First-principles data

1. Mg2PdAu5Zn2Al2 [P-3m1]: r²SCAN density 11.49 g/cm³, energy above competing phases 50 meV/atom, cohesive energy 3.35 eV/atom, states at Fermi level 0.24 per eV per atom
2. ZrNiIr [P63/mmc]: r²SCAN density 12.66 g/cm³, energy above competing phases -11 meV/atom, cohesive energy 6.53 eV/atom, states at Fermi level 0.53 per eV per atom
3. In2Se2S [R3m]: r2SCAN+rVV10 density 5.26 g/cm³, energy above competing phases 2 meV/atom, cohesive energy 3.46 eV/atom
4. CaAcGe3 [Cmcm]: r²SCAN density 6.26 g/cm³, energy above competing phases 28 meV/atom, cohesive energy 4.15 eV/atom, states at Fermi level 0.36 per eV per atom